{"compound": "ordered PbZr0.5Ti0.5O3", "space_group": "No. 160", "system": "S_{O} center, at the 9b position surrounded by 1 Ti and 1 Zr atoms at 2.05 Å on average, optimal growth conditions for incorporation there, with S and O chemical potentials of -0.92 and -2.09 eV referenced to the pure elements", "method": "r²SCAN with HSE06 band edges", "remark": "not checked against measurements", "formation energy E_f of the defect with charge +5 for a Fermi level at the top of the valence band [eV]": -3.77, "formation energy E_f of the defect with charge +4 for a Fermi level at the top of the valence band [eV]": -1.88, "formation energy E_f of the defect with charge +3 for a Fermi level at the top of the valence band [eV]": -0.55, "formation energy E_f of the defect with charge +2 for a Fermi level at the top of the valence band [eV]": 0.21, "formation energy E_f of the defect with charge +1 for a Fermi level at the top of the valence band [eV]": 1.51, "formation energy E_f of the defect with charge 0 for a Fermi level at the top of the valence band [eV]": 2.30}
{"compound": "single Br atom on freestanding 1L h-BN with one V_B defect", "method": "transition-state theory on HSE06-D3(BJ) on r²SCAN+rVV10 geometries", "remark": "not checked against measurements; the atom probably desorbs more easily than it passes; rough, by a factor of ten or more; no tunnelling", "decadic logarithm of the rate coefficient in s⁻¹ for surmounting the through-sheet barrier from the landing site at 25 °C": -31.4, "decadic logarithm of the rate coefficient in s⁻¹ for surmounting the through-sheet barrier from the landing site at 400 °C": -7.2}